{"compound": "AlAs5Ga2Tl2", "space_group": "R3m, rhombohedral", "system": "lattice parameters set to Tl2Ga2AlSb5 values", "method": "PET-OMAD-S (machine-learned potential)", "remark": "without LO-TO splitting", "highest phonon wavenumber at q = 0 (without LO–TO splitting) [cm⁻¹]": 285}